Simulation summary

Q: What does PBEsol on r2SCAN+rVV10 geometries give for a shorted MIM capacitor with a wurtzite Al0.67Sc0.33N(0001) dielectric and Pt(111) electrodes (8 cation planes thick, ordered alloy with zigzag chains of the rarer cation, fcc Pt strained to fit the film, abrupt single-domain model, with 1/3 N removed and 1/3 O added for each outermost cation at its top interface, polarized away from the top interface) (remark: not checked against measurements)?
A: The internal electric field along the film normal (positive along the polarization) is 0.9 MV/cm.

Task: estimate the PBEsol on HSE06 geometries result for the Si_Hf–C_O center in baddeleyite-type hafnia (charge +3, spin 1/2, on the O site with 3 Hf at a mean 2.08 Å, about C1 symmetry, nucleus: Hf with 7 O at 2.02 to 2.32 Å, 3.35 Å from the atom with the most spin) (remark: the isotropic part lacks core polarization).
Answer: ¹⁷⁷Hf Fermi contact hyperfine interaction 11.5 MHz and ¹⁷⁷Hf dipolar HFC A_dip (A∥ = A_iso + 2A_dip) 0.95 MHz

Q: What does rev-vdW-DF2 give for HCHO(a) → HCO(a) + H(a) on CoAl(110)-Al/Co (remark: this method missed its lab check)?
A: The energy barrier for the surface reaction from the adsorbed initial state is 0.07 eV and the ETS relative to the gas-phase reactant is -1.67 eV.

Task: estimate the PBE0-D3(BJ) result for gaseous VO(OMe)3.
Answer: shortest V-O distance, centre to ligand 1.563 angstrom, maximum V-O distance between the central atom and its ligands 1.755 angstrom, IAO atomic charge at the V center 1.50 e and atoms-in-molecules (AIM) charge of the central V atom 2.28 e

Q: What does HSE06+rVV10 on r2SCAN+rVV10 geometries give for isolated Li atom on free-standing monolayer 1H-MoS2 stretched biaxially by 2%, with two closest-spaced S vacancies on opposite faces (remark: the same calculation in r2SCAN+rVV10 missed its lab check; the path crosses beside the opening)?
A: The relative energy of the permeation transition state (reference: isolated atom) is 1.06 eV and the energy relative to an adatom on the pristine sheet at the transition state for passing through is 3.35 eV.

Q: What does optB88-vdW//rev-vdW-DF2 give for CN surface species on a RuAl(100) slab with aluminum termination (remark: the same calculation in rev-vdW-DF2 missed its lab check)?
A: The formation energy relative to CH4(g), NH3(g) and H2(g) is 1.82 eV.

Q: What does r²SCAN give for an O atom (bonded to 1 Ga and 2 Zn; 3.98 Å from the defect) at interstitial H (charge -1; as a hydroxyl; nearest metals In at 2.5 Å, In at 2.7 Å, Zn at 2.7 Å, In at 2.8 Å and Ga at 3.0 Å) in amorphous 2:1:1 indium-gallium-zinc oxide (remark: not checked against measurements; a learned potential made the glass; metals trap two of the electrons, and in HSE06 such forms are almost never as stable as charge +1; includes a lasting rearrangement of the glass; without the cell's charged background, about 0.2 eV higher per unit of positive charge; with the core hole its sign may differ)?
A: The initial-state O 1s core-level binding energy shift relative to the O average in the defect-free film is 0.91 eV and the initial-state O 1s core-level binding energy shift relative to the same atom in the defect-free structure is 0.73 eV.

Q: What does ωB97X-D3(BJ) give for gaseous Mo(NtBu)Me (name: (tert-butylimido)(methyl)molybdenum)?
A: The r(Mo-N) is 1.723 angstrom, the Mo–C distance (center to ligand) is 2.159 angstrom and the θ_C-Mo-N is 133 deg.

Q: What does r2SCAN ΔSCF on r2SCAN+rVV10 geometries give for a Si atom (in ClH2Si; bonded to 2 H and Cl, and to 3 Cu of the surface) of reacted SiH3Cl (split into ClH2Si (on Cu) and H (on Cu)) on bare Cu(111) (coverage 1.14 per nm²) (remark: its lab check passed, but had no case like this; other products may be lower)?
A: The Si 2p3/2 BE (vs. EF, one-point calibration to experiment) is 100.27 eV.

Task: estimate the r²SCAN result for wurtzite AlN with 16.7% In on the cation sublattice ((0001) film at 0% biaxial strain, one quasi-random Al40In8N48 cell) (remark: not checked against measurements).
Answer: piezoelectrically stiffened longitudinal sound velocity along the c axis 9.58 km s⁻¹

Task: estimate the rev-vdW-DF2 result for Rh(CF3C(O)CC(CF3)O)(CO)2 adsorbed on Rh(111) (remark: this method missed its lab check).
Answer: formation energy relative to Rh(s), CH4(g), H2O(g), HF(g) and H2(g) 11.52 eV

Task: estimate the DD-PBE0 on HSE06 geometries result for a N_i center in 4H-silicon carbide (4H polytype, charge +2, spin 1/2, about Cs symmetry, nucleus: Si with 4 C at 1.84 to 1.90 Å, 2.67 Å from the atom with the most spin) (remark: the isotropic part lacks core polarization).
Answer: isotropic ²⁹Si hyperfine parameter A_iso -34.4 MHz and silicon-29 dipolar hyperfine coupling constant (A∥ − A_iso)/2 -13.4 MHz

Task: estimate the r2SCAN+rVV10 result for wurtzite GaN with 16.7% Y on the cation sublattice ((0001) film at -1% biaxial strain, one quasi-random Ga40Y8N48 cell, single domain) (remark: this method missed its lab check).
Answer: piezoelectric strain coefficient d33,f of a clamped thin film, normal to the film plane 3.76 pm/V

Q: What does r2SCAN-D4//ωB97X-D3(BJ) give for the gas-phase dissociative ionization e⁻ + Si(iPr)Cl3 → SiCl3 + iPr⁺ + 2 e⁻ (remark: not checked against measurements)?
A: The thermochemical threshold at 0 K is 10.76 eV.

Q: What does harmonic transition-state theory on rev-vdW-DF2 give for the reaction MoCp(NO)* → Mo(NO)* + (Cp)* on Mo(110) (remark: this method missed its lab check on barriers; a ligand is bound by another atom than usual; the path may rise further; only an estimate, as no saddle converged)?
A: The lg(k_rev/s⁻¹) at 300 °C, site-normalised, unit coverages is 6.1.

Q: What does LAK on r2SCAN geometries give for an O atom (bonded to 4 Zn; 3.31 Å from the defect) at an O vacancy holding two H (charge +2; as one H on metal and a hydroxyl; the missing O was bonded to 4 Zn; nearest metals Zn at 2.1 Å, Zn at 2.2 Å, Zn at 2.3 Å, Zn at 2.8 Å and Zn at 3.7 Å) in amorphous Ga-Zn mixed oxide with a molar Ga-to-Zn ratio of 1:5 (remark: such values missed their lab check; a learned potential made the glass)?
A: The oxygen-17 quadrupolar coupling C_Q is 1.96 MHz.